DFT results

Within HISS, a Si dangling bond (backed by two Si and one Ge, a model of the Pb1 centre) near the interface of SiO2 on Si0.75Ge0.25(001) strained to Si (1.0 Å into the Si0.75Ge0.25 from interface 1, total charge +1, reaction: Si-H + H on an anion → bare Si + H2) (remark: one path at one site in one model; the H2 is bound to the site; the same calculation in HSE06 missed its lab check) is found to have a barrier height for the reverse reaction of 0.16 eV.

The etch step (*N)2(*NH)Si(NH2) + HI(g) → (*N)2(*NH)SiI + NH3(g) (HI replacing NH2) on β-Si3N4(0001) with a NH2 coverage of 6.0 nm⁻² and a NH coverage of 6.0 nm⁻² (1.50 nm² cell) was studied in RPBE//r2SCAN+rVV10 (remark: r2SCAN+rVV10 missed its lab check on barriers; a higher saddle may lie on the way; the saddle covers only a later part of the step; the saddle covers only part of the step; the saddle may be that of another motion), where its reverse barrier from the adsorbed products equals 1.34 eV.

Within r²SCAN, missing O atom near the interface of an Al2O3 film on Al0.25Ga0.75N(0001) (1.1 Å into the amorphous Al2O3 from interface 1, the Ga face, (0001), of Al0.25Ga0.75N against Al2O3, total charge +1, reaction: H in the O vacancy → the vacancy + H on a nearby anion) (remark: one path at one site in one model; the products have a lower arrangement; not checked against measurements) is found to have a barrier height for the reverse reaction of 0.03 eV and an energy of reaction (final minus initial state) of 2.35 eV.

ordinary oxygen site in the vicinity of the interface of amorphous SiO2 on amorphous InGaZnO4 (4.2 Å into the amorphous InGaZnO4 from interface 1, total charge +1, reaction: O-H → H on another O, sought towards the channel's middle) was studied in HSE06 (remark: one path at one site in one model; not checked against measurements), where its barrier height for the reverse reaction equals 0.35 eV.